{"compound": "aluminum nitride", "system": "Mg_Al, charge 0, spin 1/2, about C3v symmetry, nucleus: Al with 4 N at 1.84 to 1.91 Å, 3.78 Å from the atom with the most spin, mean of 6 alike", "method": "HSE06 hybrid DFT", "remark": "the isotropic part lacks core polarization", "principal ²⁷Al hyperfine value (smallest in size) [MHz]": -1.02, "principal ²⁷Al hyperfine value (middle in size) [MHz]": -1.84, "principal ²⁷Al hyperfine value (largest in size) [MHz]": -1.89}